Within MACE-MPA-0 (machine-learned potential), the (110) surface of V5Cr4Zn (space group P4/mmm) (8.2 Å film) is found to have an E_surf of 2.46 J m-2. Within EAM (force field), Fe2Pd3Au (space group P4/mmm, #123) (remark: without LO-TO splitting) is found to have a highest optical phonon frequency at Γ of 237 cm⁻¹. Within GAM, a neutral H interstitial in Cu3BiO4 (space group Pm-3n, #223) (32-atom host supercell, chemical potentials taken from the elemental phases) (remark: doubtful: it includes the strain energy of another functional's geometry) is found to have an E_f of 0.51 eV. A 2D sheet of H2P2ZrO6 (space group P-3, #147) (thickness 1 layer) was studied in rVV10, where its ionization potential (IP) equals 6.88 eV. Within MACE-MPA-0 (machine-learned potential), Zr3PdHg4 (space group I4/mmm, #139) is found to have a Debye temperature from elastic constants of 183.0 K. Within r2SCAN, Ti2VIr3 (space group P4/mmm, #123) is found to have a formation energy per atom of -0.80 eV atom⁻¹. Within PBEsol+U, half-Heusler HoNiBi (110) (4.5 Å thick) is found to have a net spin moment of 1.35 μB per atom. Within r²SCAN+D3(BJ), a sheet of ZrNiBi (space group Cmcm) (2 layers) (remark: doubtful) is found to have a cleaving energy of 0.67 J m-2. The (100) surface of PrRu2P2 (space group I4/mmm) (8.1 Å film) was studied in BEEF-vdW, where its spin polarisation near the Fermi level equals 68.11 % and its maximum spin magnetic moment on a single atom equals 2.073 μB. Ga replacing Sn in MgSnN2 (space group I-42d, #122) (1 out of 8) was studied in B3LYP (remark: doubtful), where its M_tot per cell equals 1 μB. Mg3SSe2 (010) (space group Cc, #9) (12.4 Å thick) was studied in PBEsol, where its E_vac − E_CBM equals 3.44 eV. The (110) surface of Ti3Cu2Ga (space group P4/mmm) (7.9 Å film) was studied in HSE06, where its electron work function equals 3.96 eV.